Computed values

OFR2 gives RuFeSrBaO$_{6}$ (R$\bar{3}$m) (2/2 superlattice) a computed band gap of 0.00 eV. DFT-PBEsol gives CuPt-ordered In$_{0.5}$Ga$_{0.5}$As a volume of 25.5 Å³/atom. MS-PBEl predicts that Y2AuMg (Fm-3m) has a density of states within about 0.4 eV of the Fermi level of 0.775 states/eV per atom. N12-SX predicts that a nanosheet of boron monoselenide (bilayer, one layer rotated by 180°, Se at the hollow site) has an ionization energy of 5.86 eV. rev-vdW-DF2 gives WReTe$_{4}$ (P$\bar{3}$m1) (2/2 superlattice) a density of states within about 0.4 eV of the Fermi level of 0.497 states/eV per atom, a spin polarisation near the Fermi level of 13.37 % and a largest spin moment on one atom of 0.610 μB. PET-OMat-S (machine-learned potential) predicts that InFeCrY$_{2}$ (Pmmm) (1/1 superlattice) has a bulk modulus of 59 GPa. LC-ωPBE gives ordered Ba$_{0.5}$Sr$_{0.5}$CdSb$_{2}$ (P4mm) (1/1 superlattice) (remark: doubtful: the cell may not be fully relaxed) a volume of 30.2 Å³/atom. HSE06+D3(BJ) gives a nanosheet of nickel(II) telluride (untwisted bilayer, Te over a subsurface Te site of the other layer) a work function of 4.99 eV. DFT-r2SCAN gives Mg$_{2}$AuAgY$_{4}$ (P4/nmm) (2/2 superlattice) a formation energy of -0.33 eV/atom. MS0 predicts that cubic perovskite potassium tantalate has a median energy of the optical transitions of 6.379 eV. WC predicts that NbWC2 (Pmm2) (1 + 1 superlattice) has a density of states within about 0.4 eV of the Fermi level of 0.582 states/eV per atom. DFT-r2SCAN predicts that Zn$_{2}$Ni$_{2}$Ge (P$\bar{3}$m1) has a lattice constant a of 3.946 Å, a lattice constant c of 4.983 Å, a density of 7.928 g/cm³, a mean distance to the nearest neighbour of 2.410 Å and a mean distance from Ni to its 11 nearest neighbours of 2.517 Å. DFT-PBEsol gives MoPtSi (Pnma) a formation energy of -0.54 eV/atom. optPBE-vdW predicts that GaLiCo$_{4}$Ge$_{2}$ (P4/mmm) (1/1 superlattice) has a formation energy of -0.19 eV/atom. DFT-PBEsol gives ordered Zr$_{0.5}$Hf$_{0.25}$Ti$_{0.25}$Si (Pm) (1/1 superlattice) a volume of 16.5 Å³/atom. DFT-PBEsol gives Al$_{4}$Pt$_{3}$Ni$_{3}$Co$_{2}$ (Pc) (2/2 superlattice) a computed band gap of 0.00 eV. DFT-PBEsol gives Y3ZrIr4 (P4/mmm) a density of states within about 0.4 eV of the Fermi level of 0.474 states/eV per atom. HSE06+D3(BJ) gives CuSF (C2/m) (remark: doubtful: it relaxed to a cell whose proportions differ from the given one's by over 8%) a volume of 13.3 Å³/atom. DFT-HSE06 gives Al$_{3}$RuLa (Pm$\bar{3}$m) a computed band gap of 0.00 eV. DFT-PBEsol gives TlAgS (P4/nmm) a computed band gap of 0.32 eV. DFT-r2SCAN predicts that NbHfSi$_{2}$C$_{4}$ (Pm) (1/1 superlattice) has a formation energy of -0.15 eV/atom. DFT-PBEsol predicts that YErPd2As2P2 (P4mm) (1 + 1 superlattice) has a density of 7.824 g/cm³, a mean distance to the nearest neighbour of 2.652 Å, a lattice constant a of 3.905 Å, a lattice constant c of 9.477 Å, a mean distance from Er to its 12 nearest neighbours of 3.019 Å and a mean distance from Y to its 12 nearest neighbours of 3.032 Å. DFT-HSE06 gives Zn$_{4}$CuBa$_{2}$Ge$_{3}$ (P$\bar{4}$m2) a computed band gap of 0.00 eV. TM predicts that PtAg3 (Pm-3m) has a formation energy of 0.01 eV/atom.